ZnIr₉V₂ (P4/mmm) by r²SCAN -> volume 13.9 Å³ per atom
PuAc₂LiS₅ (Cmc2₁) by r²SCAN -> energy above the convex hull 15 meV per atom, cohesive energy of the solid 5.21 eV atom⁻¹, mass density 6.54 g/cm³, formation energy with SOC -2.243 eV atom⁻¹
GaTaNi₂ (P6₃/mmc) by r²SCAN -> modulus of rigidity 97.3 GPa, Young's modulus (Y) 253 GPa, Poisson coefficient 0.30, mass density 11.5 g/cm³, modulus of hydrostatic compression 213 GPa, universal anisotropic index 0.12
Y₁₅La₄Ca (P4/mmm) by r²SCAN -> average QTAIM charge of Ca 1.12 e, average QTAIM charge of La -0.12 e, average QTAIM charge of Y 0.01 e
Al₄AuBa₃ (Pmmn) by r²SCAN -> mean Bader atomic volume of barium 31.8 Å3, mean Bader atomic volume of gold 36.5 Å3, mean Bader atomic volume of aluminum 30.8 Å3
Pt₄Fe (I4/m) by r²SCAN -> ΔE_f -0.19 eV atom⁻¹
BiGa₂Mg (P4/mmm) by r²SCAN -> intraband plasma frequency 7.64 eV, root mean square (RMS) electron velocity on the Fermi surface 12.2 ×10⁵ m/s, ρ·λ 10.6 ×10⁻¹⁶ Ω m², minimum unscreened plasma frequency 7.52 eV, maximum plasma frequency 7.70 eV, ρ_0λ along the best axis 10.6 ×10⁻¹⁶ Ω m²
HfNi2Pt (P4/mmm) by r²SCAN -> total DOS at the Fermi energy calculated with SOC 0.17 per eV per atom, cohesive energy per atom with spin-orbit coupling (SOC) 5.82 eV atom⁻¹